Simulation summary

- reaction 13/3 TiSi2(s) + Ti(CH3CH(CH3)O)4(g) → 2 SiO2(s) + 20/3 SiC(s) + 16/3 TiC(s) + 14 H2(g): rev-vdW-DF2 (remark: this method missed its lab check, putting depositions too far uphill) ZPE-uncorrected reaction energy (electronic energies only) -6.44 eV, Gibbs free energy of reaction at 200 °C and 1 bar partial pressure of each gas -15.76 eV, Gibbs free energy of reaction at 300 °C and 1 bar partial pressure of each gas -17.06 eV, Gibbs free energy of reaction at 400 °C and 1 bar partial pressure of each gas -18.38 eV